Q: What does r2SCAN+rVV10 give for Si(111), with one F on each top Si atom, after adsorbing 3.5 F per nm² (1.15 nm² cell) (remark: a rebuilt layer, which a real surface needn't reach; this method missed its lab check on level shifts)?
A: The shift of the vacuum level from the unmodified surface (against the potential deep in the slab) is -0.29 eV.

Task: estimate the HSE06 result for V_Si near the interface of SiO<sub>2</sub> on the 4H polytype of SiC, (1-100) face (3.7 Å into the 4H-SiC from interface 1, at a site bonded to 4 C) (remark: one site in one model; this method missed its lab check).
Answer: effective correlation energy U (charge -2) 0.58 eV and effective correlation energy U (charge -3) 0.45 eV

Task: estimate the r2SCAN on HSE06 geometries result for N on O's site next to N on O's site in HfSiO4 in I41/amd (charge +1, spin 1/2, about C1 symmetry, nucleus: Hf with 7 O at 2.09 to 2.28 Å and 1 N at 2.39 Å, 3.27 Å from the atom with the most spin) (remark: a lower, rearranged state exists).
Answer: net spin on the atom (in its Voronoi cell) 0.028 electrons

Q: What does LAK + Landauer transport give for Cu substituting for Ni at the (011) twin boundary in MnP-type NiSi (1.51 solute atoms per nm²) (remark: the same calculation in r2SCAN missed its lab check on pure metals' clean boundaries; may not be converged)?
A: The specific resistance added to the clean boundary's is -0.12 fΩ m², the specific resistance is 1.76 fΩ m², the mean electron reflection probability is 49.7 % and the Landauer conductance per area is 0.2815 ×10¹⁵ S/m².